Calculated properties

r²SCAN+rVV10 gives polar o-HfO₂ (110) (bulk Pmn2_1, free-standing slab, 4 cation layers) (indices defined for lattice constants 3.4, 5.1, 3.8 Å, nothing adsorbed) (remark: the same calculation in HSE06 missed its lab check; the k-mesh can miss a band edge) a mean bulk-based ionization potential (IP) of the top and bottom surfaces of 7.17 eV.
one-shot HSE06 on r²SCAN+rVV10 orbitals and geometries predicts that a substrate-free Hf₀.₅Zr₀.₅O₂ film 5 cation layers thick, cut parallel to the (1̄11) plane of the monoclinic P21/c crystal (Hf and Zr ordered on alternate planes, bare 2×1 slab) (remark: not checked against measurements; the k-mesh can miss a band edge) has an ionization energy averaged over both surfaces of 7.58 eV, a mean electron affinity of the two faces of 2.40 eV and a computed E_gap (counting any surface states) of 5.18 eV.
one-shot HSE06 on r²SCAN+rVV10 orbitals and geometries gives an unsupported (110) nanosheet comprising 2 cationic layers of orthorhombic Pbcn-ZrO₂ (indices in the a, b, c = 5.0, 5.6, 5.2 Å setting, adsorbate-free, no symmetry breaking allowed) (remark: this method missed its lab check; the Pbcn crystal isn't quite a minimum; keeps its phase only while its symmetry is held; the k-mesh can miss a band edge) a mean bulk-based ionization potential (IP) of the top and bottom surfaces of 7.44 eV.